Formula  Space group  Method  Remark  Result
ZnIn2SiN4  P21  r2SCAN  -  calculated band gap 1.14 eV
LuCuO3(111) surface  Pna21  r2SCAN+U  may be polar  surface energy 1.16 J/m2
Ba4Lu2O4(O2)3  P-1  r2SCAN  -  density 6.47 g/cm³; energy above competing phases 50 meV/atom; cohesive energy 5.51 eV/atom
β-Ti3Au  Pm-3n  r2SCAN  -  magnetic moment 0.00 μB/atom